DFT results

Within PBE, rock-salt ZrN (space group Fm-3m) is found to have an electronic DOS in a window of about ±0.2 eV centered on the Fermi energy of 0.332 states/eV per atom and an average Fermi velocity of 10.20 10⁵ m/s.
Zr2InC MAX phase (biaxial ε∥ = +3%, (0001) plane) was studied in vdW-DF-cx, where its electronic DOS in a window of about ±0.2 eV centered on the Fermi energy equals 0.308 states/eV per atom.
Within LDA, TiMoN2 (space group P3m1) is found to have an electronic DOS in a window of about ±0.2 eV centered on the Fermi energy of 0.420 states/eV per atom and an average Fermi velocity of 2.505 10⁵ m/s.
Na2ZnGe (space group Cmcm) (+1.2% shear strain between [010] and [100]) was studied in r2SCAN (remark: doubtful), where its electronic DOS in a window of about ±0.2 eV centered on the Fermi energy equals 0.062 states/eV per atom.